crystal  symmetry  case  functional  remark  result
(310) CsHg3Pt surface  Pm-3m  -  r2SCAN meta-GGA  -  WF 3.16 eV
Ba2IrO6Si  Fm-3m  -  r2SCAN meta-GGA  -  shear modulus of elasticity 102 GPa; Young modulus 261 GPa
Mg4Rh7As6  Im-3m  -  r2SCAN, from the optical spectrum  -  Drude plasma energy ħω_p 2.57 eV
CdCu2S2SiTe2  C2  -  phonons at Γ and the response to a field (r2SCAN)  -  static dielectric constant εs (AMSET input) 11.4; effective polar-optical-phonon (POP) energy 24 meV
Ag2Cu2S4Ti  I-42m  -  PBEsol, with HSE06's band energies  -  τm (electrons) 33 fs; magnitude of the thermoelectric power α for electron doping of 10¹⁸ cm⁻³ within that model 570 μV K⁻¹; n-type density-of-states effective mass from HSE06 bands 2.55 m0; magnitude of the thermoelectric power α for hole doping of 10¹⁸ cm⁻³ within that model 560 μV K⁻¹; m*_DOS,h (HSE06 bands) 2.37 m0; μn in the basal plane of a hexagonal, trigonal or tetragonal structure 48 cm² V⁻¹ s⁻¹
ZrPt6Ga  P4/mmm  -  r2SCAN with the coupling to phonons  -  γ (r2SCAN) 11.65 mJ/(mol K²)
GeO6Si2  C2  wavelength: 248, thickness: 2000, diameter: 50, bias: 3, gap: HSE06, bands: semilocal  a photodiode's simulation (drift-diffusion, with HSE06's gap and AMSET on r2SCAN's bands)  for evenly absorbed light, since the calculation absorbs none  photodetector bandwidth 0.33 GHz; saturation current density J_sat 44.4 A/cm²
Ca2O4Zr  P4_122  -  r2SCANh  without LO-TO splitting  highest Γ-point phonon frequency 659 cm^-1
T2-phase B2GeTa5  -  -  r2SCAN meta-GGA  -  spectral width of the hyperbolic region 0.00 eV; C* 3; perceptual lightness L* 76; redness (a*) 1; CIE 1976 colour parameter b* 3; minimum plasma frequency over polarization directions 3.50 eV
Ag5Pd3  R-3m  -  r2SCAN+rVV10  -  shear modulus of elasticity 46 GPa; Young modulus 124 GPa
BaCuSe3Y  Cmcm  -  HSE06 hybrid DFT  -  computed smallest valence-to-conduction band separation at the same k-point 2.12 eV; density 5.61 g/cm³; E_hull (compound itself excluded from the hull) -55 meV atom⁻¹
Mo2O3  R-3c  -  r2SCANh  -  computed bandgap energy 0.19 eV